Mo(110) (clean surface), reaction MoCl5 → MoCl4* + Cl* at a full inhibitor layer of butyl(dimethylamino)dimethylsilane (bound by SiMe2(nBu)(NMe2) → SiC8H20N* + ½ H2; 2.0 per nm²), less one molecule per cell,, in-plane cell area 1.54 nm² by optB88-vdW//r2SCAN+rVV10 (remark: not checked against measurements; from a constrained structure, not a true saddle; its electronic state is in doubt) -> apparent activation energy relative to the separated reactants -6.21 eV, energy barrier with respect to the adsorbed state 0.01 eV
Cu(111) (clean surface), reaction Hf(NMe2)4 → C8H23HfN4* + H* (by C-H scission; Hf(NMe2)4 = tetrakis(dimethylamido)hafnium) at a full inhibitor layer of thiophene (bound by thiophene → C4H3S* + ½ H2; 4.7 per nm²), less one molecule per cell,, in-plane cell area 1.48 nm² by optB88-vdW//r2SCAN+rVV10 (remark: not checked against measurements) -> apparent activation energy relative to the separated reactants 0.21 eV, energy barrier with respect to the adsorbed state 1.23 eV
bare TiN(100), reaction Ru(dmbd)(CO)3 → Ru(CO)3* + dmbd* (Ru(dmbd)(CO)3 = tricarbonyl(2,3-dimethylbutadiene)ruthenium) at a full inhibitor layer of butylphosphonic acid (bound by BuPO3H2 → PC4H10O3* + ½ H2; 5.6 per nm²), 1.78 nm² cell by optB88-vdW//r2SCAN+rVV10 (remark: not checked against measurements; a structure isn't fully relaxed; a surface atom is drawn up, over an unknown barrier; from a constrained structure, not a true saddle; its electronic state is in doubt; the inhibitors move aside, over an unknown barrier) -> apparent activation energy relative to the separated reactants 9.03 eV, energy barrier with respect to the adsorbed state 9.63 eV, inhibitor-induced shift in transition-state energy (inhibited minus uninhibited surface, each at its best site) 9.95 eV
W(110) (clean surface), reaction Mo(NtBu)2(NMe2)2 → Mo(NtBu)2(NMe2)* + NMe2* (Mo(NtBu)2(NMe2)2 = bis(tert-butylimido)bis(dimethylamido)molybdenum) at a full inhibitor layer of trimethoxy(propyl)silane (bound by Si(nPr)(OMe)3 → SiC5H13O2* + CH2O* + ½ H2; 2.0 per nm²), less one molecule per cell,, in-plane cell area 1.48 nm² by r2SCAN+rVV10 (remark: not checked against measurements; a higher saddle may lie on the way; an unconfirmed saddle; the reference layer relaxed to a lower form) -> apparent activation energy relative to the separated reactants -1.49 eV, energy barrier with respect to the adsorbed state 0.46 eV, inhibitor-induced shift in transition-state energy (inhibited minus uninhibited surface, each at its best site) 3.95 eV
amorphous SiO2 with 4.1 OH per nm², reaction [C4H12NSi]* + Mo(CO)6 → [C4H12NSi]Mo(CO)5* + CO at a full inhibitor layer of bis(dimethylamino)dimethylsilane (bound by SiMe2(NMe2)2 + H* → SiC4H12N* + C2H7N; 2.1 per nm²), less one molecule per cell,, 1.45 nm² cell by optB88-vdW//r2SCAN+rVV10 (remark: not checked against measurements; an unconfirmed saddle; one patch of a glass that a learned potential made; the reference layer relaxed to a lower form; the slab has a lower form) -> apparent activation energy relative to the separated reactants 1.03 eV, energy barrier with respect to the adsorbed state 1.84 eV
Ru(0001) (clean surface), reaction Ru(EtCp)(NC4H4) → Ru(EtCp)* + NC4H4* (Ru(EtCp)(NC4H4) = (ethylcyclopentadienyl)(pyrrolyl)ruthenium) at a full inhibitor layer of acetylacetone (enol) (bound by Hacac → C5H7O2* + ½ H2; 2.5 per nm²), less one molecule per cell,, in-plane cell area 1.57 nm² by rev-vdW-DF2//r2SCAN+rVV10 (remark: not checked against measurements; the inhibitors move aside, over an unknown barrier) -> apparent activation energy relative to the separated reactants -0.78 eV, energy barrier with respect to the adsorbed state 0.36 eV, inhibitor-induced shift in transition-state energy (inhibited minus uninhibited surface, each at its best site) 2.38 eV, ΔE$_r$ for forming the adsorbed products from the non-interacting reactants -1.28 eV
amorphous HfO2 with 6.7 OH per nm², reaction O-H* + HfCp(NMe2)3 → O-Hf(C5H5)(NMe2)2* + HNMe2 (HfCp(NMe2)3 = (cyclopentadienyl)tris(dimethylamido)hafnium) at a full inhibitor layer of trichloro(propyl)silane (bound by Si(nPr)Cl3 + H* → SiC3H7Cl2* + HCl; 2.5 per nm²), less one molecule per cell,, 1.19 nm² cell by rev-vdW-DF2//r2SCAN+rVV10 (remark: not checked against measurements; a surface atom is drawn up, over an unknown barrier; from a constrained structure, not a true saddle; one patch of a glass that a learned potential made; the top may be a constrained point on the way into the layer) -> apparent activation energy relative to the separated reactants 0.52 eV, inhibitor-induced shift in transition-state energy (inhibited minus uninhibited surface, each at its best site) 1.93 eV
amorphous Si$_3$N$_4$ film surface with NH$_2$ and NH site densities of 4.3 and 4.3 nm⁻², respectively, reaction N-H* + MoCl5 → N-MoCl4* + HCl at a full inhibitor layer of butanoic acid (bound by nPrCOOH + NH2* → C4H7O2* + NH3; 4.3 per nm²), in-plane cell area 1.16 nm² by HSE06-D3(BJ)//r2SCAN+rVV10 (remark: not checked against measurements; from a constrained structure, not a true saddle; its edge-sharing tetrahedra may be unusually reactive; one patch of a glass that a learned potential made; the slab has a lower form) -> apparent activation energy relative to the separated reactants 1.05 eV, inhibitor-induced shift in transition-state energy (inhibited minus uninhibited surface, each at its best site) 2.32 eV
B- and P-doped silica glass with B:P:Si = 3:2:14 (simulated as Si$_{28}$B$_6$P$_4$O$_{75}$), reaction P=O + HF → P(F)-OH of one molecule with one P=O bond, avg. over 3 typical bond sites by rev-vdW-DF2 on r2SCAN+rVV10 geometries (remark: barely checked against measurements; the glass is a bond-switching model; probably about 0.2 eV too low, to judge by coupled cluster on molecules) -> barrier height ΔE‡ relative to the infinitely separated molecule and glass 0.37 eV, activation energy relative to the molecule's lowest-energy state next to the bond 0.86 eV
hydrogenated amorphous silicon-carbon alloy (a-SiC:H) with 42 at.% H (model composition Si$_{40}$C$_{44}$H$_{60}$), reaction Si-CH3 + H2 → Si-H + CH4 of one molecule with one Si-CH3 bond, avg. over 3 typical bond sites by PBE0-D3(BJ) on r2SCAN+rVV10 geometries (remark: barely checked against measurements; the glass is a bond-switching model; probably about 0.2 eV too low, to judge by coupled cluster on molecules) -> barrier height ΔE‡ relative to the infinitely separated molecule and glass 2.89 eV, activation energy relative to the molecule's lowest-energy state next to the bond 2.86 eV
methylated silica glass (SiCOH) with three Si atoms for every two methyl groups (simulation cell Si$_{27}$C$_{18}$O$_{45}$H$_{54}$), reaction Si-O + HCl → Si-Cl + H-O of one molecule with one Si-O bond, one site picked for a low-lying TS, d(Si–O) = 1.65 Å, ∠Si–O–Si = 127°, attacked Si bound to 3 O + 1 C, leaving O to 2 Si by r2SCAN+rVV10 (remark: barely checked against measurements; the glass is a bond-switching model; probably about 0.2 eV too low, to judge by coupled cluster on molecules) -> barrier height ΔE‡ relative to the infinitely separated molecule and glass 0.74 eV, activation energy relative to the molecule's lowest-energy state next to the bond 0.98 eV
amorphous SiCN:H dielectric whose H atomic fraction is 39% (represented by Si$_{36}$N$_{22}$C$_{28}$H$_{54}$), reaction Si-N + HF → Si-F + H-N of one molecule with one Si-N bond, for one typical 1.72 Å bond joining the target Si (neighbors: 3 N, 1 C) to the leaving N (neighbors: 1 H, 2 Si, angles to this bond 118° and 128°) by r2SCAN+rVV10 (remark: barely checked against measurements; the glass is a bond-switching model; other bonds change too; probably about 0.2 eV too low, to judge by coupled cluster on molecules; the highest of 3 saddles; a higher saddle may lie on the way) -> barrier height ΔE‡ relative to the infinitely separated molecule and glass 0.62 eV, activation energy relative to the molecule's lowest-energy state next to the bond 1.02 eV
amorphous Al2O3 with 7.2 OH per nm², reaction MoO2Br2 → MoO2Br* + Br* at a full inhibitor layer of acetylacetone (enol) (bound by Hacac + OH* → C5H7O2* + H2O; 3.6 per nm²), less one molecule per cell,, 1.11 nm² cell by HSE06-D3(BJ)//r2SCAN+rVV10 (remark: not checked against measurements; from a constrained structure, not a true saddle; one patch of a glass that a learned potential made; the slab has a lower form) -> apparent activation energy relative to the separated reactants -0.09 eV, energy barrier with respect to the adsorbed state 1.16 eV, inhibitor-induced shift in transition-state energy (inhibited minus uninhibited surface, each at its best site) 0.52 eV
non-crystalline MgSiO$_3$, reaction Si-O + NH3 → Si-NH2 + H-O of one molecule with one Si-O bond, at one 1.56 Å bond picked for a low transition state and for a low product, with the attacked Si bonded to 4 O, and the leaving O to 1 Si and 1 Mg at an angle of 135° to the bond by r2SCAN on r2SCAN+rVV10 geometries (remark: barely checked against measurements; a learned potential made the glass; other bonds change too; probably about 0.2 eV too low, to judge by coupled cluster on molecules; the search is unsure in glasses with a metal; the attacked bond doesn't fully break; a higher saddle may lie on the way) -> barrier height ΔE‡ relative to the infinitely separated molecule and glass 0.54 eV
native-oxide model for ruthenium consisting of a disordered RuO$_2$ layer on Ru(0001) with 3.8 OH per square nanometre, reaction Ru(tmm)(CO)3 → Ru(tmm)(CO)2* + CO (Ru(tmm)(CO)3 = tricarbonyl(trimethylenemethane)ruthenium) at a full inhibitor layer of acetic acid (bound by AcOH + OH* → C2H3O2* + H2O; 3.8 per nm²), less one molecule per cell,, in-plane cell area 1.57 nm² by rev-vdW-DF2//r2SCAN+rVV10 (remark: not checked against measurements; from a constrained structure, not a true saddle; its electronic state is in doubt; one patch of a glass that a learned potential made; the reference layer relaxed to a lower form; the true top may be higher) -> apparent activation energy relative to the separated reactants 0.93 eV, energy barrier with respect to the adsorbed state 1.54 eV, inhibitor-induced shift in transition-state energy (inhibited minus uninhibited surface, each at its best site) 0.34 eV
amorphous SiCN:H dielectric whose H atomic fraction is 21% (represented by Si$_{46}$N$_{32}$C$_{26}$H$_{28}$), reaction Si-N + HF → Si-F + H-N of one molecule with one Si-N bond, avg. over 2 typical bond sites by PBE0-D3(BJ) on r2SCAN+rVV10 geometries (remark: barely checked against measurements; the glass is a bond-switching model; this glass's gap and easiest reactions may be those of defects; probably about 0.2 eV too low, to judge by coupled cluster on molecules; many such bonds gave no path; at some sites the attacked bond doesn't fully break; at some sites a higher saddle may lie on the way) -> barrier height ΔE‡ relative to the infinitely separated molecule and glass 1.04 eV, activation energy relative to the molecule's lowest-energy state next to the bond 1.50 eV
organosilicate glass (SiCOH) with one methyl group to each Si (modelled as Si22C22O33H66), reaction Si-CH3 + NH3 → Si-NH2 + CH4 of one molecule with one Si-CH3 bond, at one 1.84 Å bond picked for a low transition state, with the attacked Si bonded to 3 O and 1 C, and the leaving C to 3 H and 1 Si at angles of 110°, 111° and 113° to the bond by rev-vdW-DF2 on r2SCAN+rVV10 geometries (remark: barely checked against measurements; the glass is a bond-switching model; probably about 0.2 eV too low, to judge by coupled cluster on molecules) -> barrier height ΔE‡ relative to the infinitely separated molecule and glass 1.94 eV, activation energy relative to the molecule's lowest-energy state next to the bond 2.02 eV
non-crystalline TiO$_2$, reaction Ti-O + H2O → Ti-OH + H-O of one molecule with one Ti-O bond, single 1.92 Å bond picked for low TS energy, attacked Ti 5-fold coordinated by O, leaving O 3-fold coordinated by Ti with its other bonds at 105° and 114° to this one by r2SCAN+rVV10 (remark: barely checked against measurements; a learned potential made the glass; other bonds change too; probably about 0.2 eV too low, to judge by coupled cluster on molecules; the search is unsure in glasses with a metal; the attacked bond doesn't fully break) -> barrier height ΔE‡ relative to the infinitely separated molecule and glass -0.45 eV, activation energy relative to the molecule's lowest-energy state next to the bond 0.59 eV
Co(0001) (clean surface), reaction Ru(EtCp)2 → Ru(EtCp)* + EtCp* (Ru(EtCp)2 = bis(ethylcyclopentadienyl)ruthenium) at a full inhibitor layer of butanal (bound by butanal → C4H7O* + ½ H2; 6.1 per nm²), less one molecule per cell,, in-plane cell area 1.47 nm² by optB88-vdW//r2SCAN+rVV10 (remark: not checked against measurements; from a constrained structure, not a true saddle; the inhibitors move aside, over an unknown barrier; the reference layer relaxed to a lower form) -> apparent activation energy relative to the separated reactants 6.65 eV, energy barrier with respect to the adsorbed state 7.36 eV, inhibitor-induced shift in transition-state energy (inhibited minus uninhibited surface, each at its best site) 7.10 eV
hydroxylated ZrO$_2$(-111) in the monoclinic phase, with 4.5 bridging OH/nm², reaction Zr(NMe2)4 → Zr(NMe2)3* + NMe2* (Zr(NMe2)4 = tetrakis(dimethylamido)zirconium) at a full inhibitor layer of bis(dimethylamino)dimethylsilane (bound by SiMe2(NMe2)2 + H* → SiC4H12N* + C2H7N; 2.3 per nm²), in-plane cell area 1.33 nm² by r2SCAN+rVV10 (remark: not checked against measurements; from a constrained structure, not a true saddle; the reference layer relaxed to a lower form) -> apparent activation energy relative to the separated reactants 4.62 eV, energy barrier with respect to the adsorbed state 5.24 eV, inhibitor-induced shift in transition-state energy (inhibited minus uninhibited surface, each at its best site) 6.26 eV